When an O atom (bonded to 3 In; 3.72 Å from the defect) at an O vacancy (charge +2; the missing O was bonded to 3 In; nearest metals In at 1.7 Å, In at 2.3 Å, In at 2.4 Å, In at 3.1 Å and In at 3.3 Å) in amorphous indium gallium zinc oxide with an atomic ratio of In:Ga:Zn = 10:1:1 is calculated with r2SCAN meta-GGA (remark: not checked against measurements; a learned potential made the glass; includes a lasting rearrangement of the glass; without the cell's charged background, about 0.2 eV higher per unit of positive charge; with the core hole its sign may differ), the initial-state O 1s binding-energy shift (relative to its element's mean in the defect-free film) is -0.41 eV and the initial-state O 1s binding-energy shift (relative to the same atom without the defect) is -0.04 eV. When a surface O atom (bonded to H and Si, and to Al of the adsorbate; donating an H bond to O; level with the adsorbate-free surface's top heavy atom) beside intact adsorbed AlEt3 on Si(100)(2×1) with 0.5 ML OH and 0.5 ML H paired on each dimer, with OH confined to one side of the row (coverage 0.85 per nm²) is calculated with r2SCAN ΔSCF on r2SCAN+rVV10 geometries (remark: its lab check passed, but had no case like this), the core-level O 1s binding energy (from the vacuum level of the adsorbate-free surface, calibrated to one measured line) is 537.37 eV. When wurtzite AlN with Ca on 33.3% of the cation sites and V on 16.7% of the cation sites (stress-free, one quasi-random Al24Ca16V8N48 cell) is calculated with DFT (PBEsol), the longitudinal sound speed along c at open circuit is 7.48 km/s. When the surface reaction SiH$_3$I* → SiH$_2$I* + H* on the Si-terminated PtSi(011) surface (axes b < a < c) is calculated with harmonic transition-state theory on RPBE//rev-vdW-DF2 (remark: the reactant is unbound in this method, so this means little), the log10 of the forward rate constant in s⁻¹ (200 °C) is 9.2, the log10 of the forward rate constant in s⁻¹ (300 °C) is 9.7 and the log10 of the forward rate constant in s⁻¹ (400 °C) is 10.0. We ran HSE06 on r2SCAN geometries (VASP) on Y_In at the ISF on the (111) plane in InAs (indium arsenide) in F-43m, No. 216 (charge 0) (remark: not checked against measurements) and found that its segregation energy (on the site nearest the fault plane, negative if bound) is -0.102 eV. When an In atom (bonded to 5 O at 2.03 to 2.22 Å) in InGaZnO$_4$ (amorphous, quench rate = 3 K/ps) (defect-free, quenched sample 2) is calculated with r2SCAN meta-GGA (remark: such values missed their lab check, which had only other elements; a learned potential made the glass), the quadrupole coupling C_Q of ¹¹⁵In is -121 MHz and the field-gradient asymmetry η is 0.10. We ran r2SCAN meta-GGA on C on N's site next to Ge on Al's site in wurtzite AlN in P63mc (charge 0, atom: Ge with 1 C at 1.85 Å and 3 N at 1.91 to 1.92 Å, part of the defect) and found that its Bader charge of Ge (ground state) is 1.85 e. When splitting of chemisorbed NbF$_2$ into adsorbed NbF and a fluorine adatom on Si-terminated NbSi$_2$(10-12) is calculated with harmonic transition-state theory on rev-vdW-DF2 (remark: this method missed its lab check on barriers; the saddle has no imaginary mode on a rigid slab), the log10 of the backward rate constant in s⁻¹ (300 °C, per site at unit coverages) is 5.7. We ran r2SCAN meta-GGA on diffusion of the Al vacancy along the metastable form of the coincidence interface of Al-terminated θ-CuAl2(001) with Ta-terminated WC-type TaN(0001) (matched at 3:15 surface cells, rotated by 15°, TaN strained by 0.1% and -3.7%) (remark: this method missed its lab check; an idealized interface; may depend on the cell's width; the clean interface may be only metastable) and found that its segregation energy from the same defect in bulk CuAl2 (negative if bound) is -1.32 eV. When solid Ga2(C6H14NO)2(tBu)4 (C6H14NO has SMILES CC(C)(C)NCC[O-]) (molecular crystal, space group P21/c, 2 formula units per primitive cell) is calculated with rev-vdW-DF2, the mean Ga-O bond length is 1.992 Å, the mean Ga-C bond length is 2.028 Å, the shortest intermolecular H-H contact is 2.11 Å, the shortest intermolecular C-H contact is 2.85 Å and the shortest intermolecular C-C contact is 3.54 Å. When bis(cyclopentadienyl)dimethylhafnium adsorbed on a full inhibitor layer of (dimethylamino)trimethylsilane (bound by SiMe3(NMe2) → SiC5H14N* + ½ H2; 2.0 per nm²), less one molecule per cell, on clean (110) surface of tungsten (1.48 nm² cell, gas at 10 Pa) is calculated with transition-state theory on r2SCAN+rVV10 (remark: not checked against measurements; with estimated vibrations), the log10 of the equilibrium fractional coverage by the intact molecule, ignoring reactions (250 °C) is 0.0. When the reaction Mo(CO)6 → Mo(CO)5* + CO* at a full inhibitor layer of butanal (bound by butanal → C4H7O* + ½ H2; 5.9 per nm²) on clean (110) surface of molybdenum (1.54 nm² cell) is calculated with rev-vdW-DF2//r2SCAN+rVV10 (remark: not checked against measurements; from a constrained structure, not a true saddle), the transition-state energy (relative to the separated reactants) is 4.68 eV, the activation barrier (from the adsorbed state) is 5.08 eV and the shift of the transition-state energy by the inhibitor (inhibited less uninhibited surface, each at its best site) is 9.31 eV.